{"formula": "InGaZnO₄ in the amorphous state", "case": "O atom (neighbours Ga at 1.85 Å (which has 4 O), In at 2.08 Å (3 O), In at 2.26 Å (6 O); 3.91 Å from the defect) at an O vacancy holding one H (charge -1; as H on metal; the missing O was bonded to 1 In and 3 Zn; nearest metals Zn at 1.7 Å, Zn at 1.9 Å, Zn at 2.6 Å, In at 3.1 Å and Ga at 3.3 Å)", "xc": "r²SCAN ΔSCF", "remark": "not checked against measurements; a learned potential made the glass; metals trap two of the electrons, and in HSE06 such forms are almost never as stable as charge +1; without the cell's charged background, about 0.2 eV higher per unit of positive charge", "O 1s core-level shift (CLS) from the mean O binding energy in the pristine film [eV]": -0.98}
{"formula": "a-Ga-Zn-O (cation ratio Ga:Zn = 2:1)", "case": "O atom (of a hydroxyl; neighbours Zn at 1.95 Å (which has 4 O), Zn at 2.04 Å (2 O), Zn at 2.08 Å (5 O); H at 0.995 Å; 0.99 Å from the defect) at interstitial H (charge -1; as a hydroxyl; nearest metals Zn at 2.4 Å, Zn at 2.5 Å, Zn at 2.6 Å, Zn at 2.8 Å and Ga at 2.8 Å)", "xc": "LAK ΔSCF on r²SCAN geometries", "remark": "a learned potential made the glass; metals trap two of the electrons, and in HSE06 such forms are almost never as stable as charge +1; includes a lasting rearrangement of the glass; without the cell's charged background, about 0.2 eV higher per unit of positive charge", "O 1s core-level shift (CLS) from the mean O binding energy in the pristine film [eV]": 0.76}
{"formula": "(001) silicon with HfO₂ over a nitrogen-containing SiO₂ interlayer", "case": "O atom (bonded to 4 Hf at 2.06 to 2.47 Å; 3.6 Å into the amorphous HfO2 from the SiO2/HfO2 interface nearest the channel's upper face) in a stack", "xc": "HSE06 ΔSCF", "remark": "atoms' shifts narrowly missed their lab check; one small model of the interface; includes this model's interface dipole", "O 1s CLS (ref. mean BE inside a-SiO₂ on the upper channel surface) [eV]": -1.15}
{"formula": "amorphous oxide with a metal composition of In:Ga:Zn = 5:1:6", "case": "O atom (neighbours Zn at 2.00 Å (which has 4 O), In at 2.10 Å (5 O), In at 2.11 Å (6 O), Zn at 2.13 Å (4 O); 2.59 Å from the defect) at an O vacancy (charge 0; the missing O was bonded to 2 In and 2 Zn; nearest metals In at 1.4 Å, Zn at 2.2 Å, Zn at 2.6 Å, Zn at 2.6 Å and In at 2.7 Å)", "xc": "HSE06 ΔSCF on r²SCAN geometries", "remark": "not checked against measurements; a learned potential made the glass", "O 1s core-level shift (CLS) from the mean O binding energy in the pristine film [eV]": 0.30}
{"formula": "all-amorphous SiO₂-on-InGaZnO₄ stack", "case": "O atom (bonded to 1 Ga at 1.83 Å and 3 Zn at 2.02 to 2.27 Å; 6.9 Å into the amorphous InGaZnO4 from the interface) in a stack", "xc": "HSE06 ΔSCF", "remark": "atoms' shifts narrowly missed their lab check; one small model of the interface", "ΔEB(O 1s) referenced to the average line position inside the a-InGaZnO₄ layer [eV]": 0.15}
{"formula": "amorphous oxide with a metal composition of In:Ga:Zn = 1:1:2", "case": "O atom (neighbours Zn at 1.96 Å (which has 4 O), In at 2.17 Å (4 O), In at 2.18 Å (6 O), In at 2.22 Å (5 O); 2.86 Å from the defect) at an O vacancy holding one H (charge +1; as H on metal; the missing O was bonded to 2 In and 2 Zn; nearest metals Zn at 1.9 Å, In at 2.1 Å, In at 2.5 Å, Zn at 3.0 Å and Ga at 3.4 Å)", "xc": "r²SCAN ΔSCF", "remark": "not checked against measurements; a learned potential made the glass; without the cell's charged background, about 0.2 eV higher per unit of positive charge", "O 1s core-level shift (CLS) from the mean O binding energy in the pristine film [eV]": 0.40}
{"formula": "amorphous In-Ga-Zn oxide (In:Ga:Zn = 1:3:2)", "case": "O atom (neighbours Ga at 1.83 Å (which has 4 O), Ga at 1.87 Å (4 O), In at 2.30 Å (6 O)), defect-free, quenched sample 3", "xc": "HSE06 ΔSCF on r²SCAN geometries", "remark": "not checked against measurements; a learned potential made the glass", "O 1s core-level shift (CLS) from the mean O binding energy in the pristine film [eV]": 0.09}
{"formula": "amorphous In-Ga oxide (In:Ga = 1:1)", "case": "O atom (neighbours In at 2.02 Å (which has 6 O), In at 2.15 Å (7 O), In at 2.16 Å (5 O), In at 2.30 Å (4 O); 3.28 Å from the defect) at an O vacancy holding one H (charge -1; as H on metal; the missing O was bonded to 3 In and 1 Ga; nearest metals In at 2.0 Å, Ga at 2.1 Å, In at 2.2 Å, In at 2.4 Å and Ga at 3.2 Å)", "xc": "HSE06 ΔSCF on r²SCAN geometries", "remark": "not checked against measurements; a learned potential made the glass; it may ionize in a larger cell; metals trap two of the electrons, and in HSE06 such forms are almost never as stable as charge +1; without the cell's charged background, about 0.2 eV higher per unit of positive charge", "O 1s core-level shift (CLS) from the mean O binding energy in the pristine film [eV]": -0.80}
{"formula": "all-amorphous Al₂O₃-on-InGaZnO₄ stack", "case": "O atom (bonded to 3 Al at 1.80 to 1.91 Å; 1.9 Å from the defect's centre; 5.2 Å into the amorphous Al2O3 from the interface) at an O vacancy with added 2 F (charge 0; 5.6 Å into the amorphous Al2O3 from the interface) in a stack", "xc": "PBEsol ΔSCF on HSE06 geometries", "remark": "atoms' shifts narrowly missed their lab check; one small model of the interface", "O 1s chemical shift relative to the same atom in the absence of the defect [eV]": 0.53, "ΔEB^initial(O 1s) vs. the same atom without the defect [eV]": 0.60, "contribution of final-state screening to the oxygen 1s XPS shift compared with the same atom without the defect [eV]": -0.07}
{"formula": "amorphous oxide with a metal composition of In:Ga:Zn = 4:1:1", "case": "O atom (of those within 4 Å) whose 1s level changes most at an O vacancy holding one H (charge +1)", "xc": "HSE06 ΔSCF on r²SCAN geometries", "remark": "not checked against measurements; a learned potential made the glass; without the cell's charged background, about 0.2 eV higher per unit of positive charge; some sites include a lasting rearrangement of the glass", "site-averaged O 1s CLS (12 sites, site BE minus mean O BE in the defect-free film) [eV]": 0.37, "Eb(O 1s, lowest of 12 sites) − Eb(O 1s, defect-free film mean) [eV]": -0.09, "O 1s core-level binding energy shift relative to the O average in the defect-free film (maximum over 12 sites) [eV]": 0.90}
{"formula": "amorphous oxide with a metal composition of In:Ga:Zn = 2:1:2", "case": "O atom (neighbours Zn at 2.05 Å (which has 4 O), In at 2.16 Å (5 O), In at 2.32 Å (5 O), In at 2.32 Å (5 O)), defect-free, quenched sample 1", "xc": "LAK ΔSCF on r²SCAN geometries", "remark": "not checked against measurements; a learned potential made the glass", "O 1s core-level shift (CLS) from the mean O binding energy in the pristine film [eV]": -0.56}
{"formula": "monoclinic-phase HfO₂(001) capacitor with Ti₃AlC(001) electrodes", "case": "O atom (bonded to 2 Hf at 2.02 to 2.04 Å and 1 La at 2.45 Å; bonded to the added La; 4.9 Å into the monoclinic HfO2(001) from the electrode's outer plane) at La on Hf's site (2.8 Å into the monoclinic HfO2(001) from the electrode's outer plane) in a stack", "xc": "LAK ΔSCF on r²SCAN geometries", "remark": "atoms' shifts narrowly missed their lab check; one small model of the interface; the stack's own moments are left out; the shift's zero is unsure by a few tenths of an eV", "ΔBE(O 1s) vs. the defect-free m-HfO₂(001) mean at 3–5.5 Å from the metal [eV]": -0.62}